r2SCAN+rVV10 gives NaBiSe2 (space group R-3m) a G of 25 GPa and a modulus of elasticity of 63 GPa.

r2SCAN gives SrGdRu4P4 (space group P4/mmm) a G of 72 GPa and a modulus of elasticity of 178 GPa.

r2SCAN gives BaSr2Cl6 (space group I4/mmm) a G of 14 GPa and a modulus of elasticity of 37 GPa.

r2SCAN+rVV10 gives tungsten dioxydiiodide (WO2I2) (space group Pnma) a G of 22 GPa and a modulus of elasticity of 56 GPa.

r2SCAN gives CrNbN (space group P4/nmm) (no spin) a G of 175 GPa and a modulus of elasticity of 440 GPa.

r2SCAN gives YBeC (space group P63/mmc) a G of 133 GPa and a modulus of elasticity of 305 GPa.

r2SCAN predicts that Y3Al (space group Pm-3m) has a G of 32 GPa and a modulus of elasticity of 80 GPa.

r2SCAN+rVV10 predicts that ordered EuI1.25Br0.75 (space group Pm) has a G of 13 GPa and a modulus of elasticity of 36 GPa.

As measured, TiO2 (phase not stated) has a shear modulus of 115 GPa. As measured, TiO2 (tetragonal) has a Young's modulus of 280 GPa. r2SCAN+U gives ramsdellite-type titanium dioxide (NM calculation) a G of 59.4 GPa and a modulus of elasticity of 146 GPa.

r2SCAN predicts that YPt2Si (space group Pnma) has a G of 53.6 GPa and a modulus of elasticity of 144 GPa.

PBE gives Gd2CuZn (space group Fm-3m) a G of 30.9 GPa and a modulus of elasticity of 79 GPa.

r2SCAN+rVV10 predicts that RbTaOF4 (space group C2) has a G of 22 GPa and a modulus of elasticity of 54.3 GPa.